DFT results

GeSi8C [Cm], neutral antisite silicon on the germanium sublattice (Si_Ge), 60-atom cell by HSE -> computed largest spacing between adjacent energy levels near the Fermi level 0.317 eV, computed energy gap between occupied and unoccupied states 0.317 eV
MgIrO4 [P21/c] by GGA-PBEsol (remark: without LO-TO splitting) -> highest-frequency Γ mode without LO–TO splitting 734 cm-1
Ga2Al2P3As [Cmm2], neutral antisite phosphorus on the arsenic sublattice (P_As), 32-atom cell, from the pure elements by SCAN (remark: doubtful: it includes the strain energy of another functional's geometry) -> E_form -0.26 eV
HfPtSi [P21/m] by rev-vdW-DF2 -> DOS near EF (about ±0.4 eV) 0.273 states/eV per atom
Pb4Sn4Se3Te5 [Cm], thallium substitutional on lead (Tl_Pb) (site 2 of 3), 12.5% Tl by r²SCAN -> a-axis lattice constant 15.39 Å, unit-cell edge length b 8.940 Å, cell length c 7.797 Å, average bond length at the dopant site (6 nearest neighbors) 3.281 Å, per-atom volume change ΔV/V0 -0.788 %
Sr3SiO5 [P4/ncc], antimony substitutional on silicon (Sb_Si), 1 in 4 by HSE -> computed energy gap between occupied and unoccupied states 1.857 eV, total spin moment per cell 1 Bohr magnetons, maximum spin magnetic moment on a single atom 0.238 Bohr magnetons
V6IrAl [Pm-3], neutral antisite iridium on the aluminum sublattice (Ir_Al), 32-atom cell, from the pure elements by LAK (remark: doubtful: it includes the strain energy of another functional's geometry) -> E_form -1.35 eV
ZrRh6Al [P4/mmm] by GGA-PBEsol -> V/N 14.3 Å³ per atom
RbNaZnS2 [C2/c], (100) surface, 10.1 Å film by DFT-LDA (remark: doubtful: it includes the strain energy of another functional's geometry) -> surface energy 0.58 J m-2
MoSi2-type Au2Al [I4/mmm], (101) surface, 9.3 Å film by GGA-PBEsol -> vacuum work function 4.75 eV
Nb4Mo3Cr [P4/mmm], (110) surface, 9.0 Å film by GGA-PBEsol -> surface energy 2.76 J m-2
ordered GaP0.5As0.5 [P21/m], neutral arsenic monovacancy (V_As), 32-atom cell by LDA (VWN) -> computed energy gap between occupied and unoccupied states 0.000 eV
PdGeS3, iron substitutional on palladium (Fe_Pd) in a sheet, 1 in 4 by HSE03 (remark: doubtful) -> computed largest spacing between adjacent energy levels near the Fermi level 1.120 eV, total spin moment per cell 2 Bohr magnetons, maximum spin magnetic moment on a single atom 1.998 Bohr magnetons
AgMnSe2 [R3m] by r²SCAN (remark: not the ground state) -> V/N 21.8 Å³ per atom
Mg3Y3Rh2Zn [P31m], lutetium substitutional on yttrium (Lu_Y), 1 in 9 by PET-OMat-S (machine-learned potential) -> ΔE_sub -0.01 eV
RhPt5 [P4/mmm], (110) surface, 5.8 Å film by HSE (remark: doubtful: it includes the strain energy of another functional's geometry) -> surface energy 2.09 J m-2
PdSiS3 [C2/m] by r²SCAN+rVV10 -> V/N 20.7 Å³ per atom
Co5Pt4, (110) slab, about 11 Å thick ({100} on the underlying cubic axes), with Ni for the outermost Co by HSE -> computed electronic band gap 0.00 eV
Au2Ag8Zn [C2/m] by GGA-PBEsol -> V/N 16.5 Å³ per atom
BaAuP [P-3m1], neutral phosphorus monovacancy (V_P), 54-atom cell by r²SCAN -> DOS near EF (about ±0.4 eV) 0.214 states/eV per atom
ScPtZn [Cmcm], neutral boron interstitial (B_i), 36-atom cell, from the pure elements by rev-vdW-DF2 (remark: doubtful: it includes the strain energy of another functional's geometry) -> E_form 1.55 eV
MgIn6Sn2 [P-3m1], (11-20) surface, 7.8 Å film by HSE (remark: doubtful) -> DOS near EF (about ±0.2 eV) 0.334 states/eV per atom
SrAu2Cu [R-3m], (11-20) surface, 11.1 Å film by DFT-LDA (remark: doubtful: it includes the strain energy of another functional's geometry) -> surface energy 1.03 J m-2
TiTaAl [P63/mmc] by DFT-LDA -> DOS near EF (about ±0.2 eV) 0.426 states/eV per atom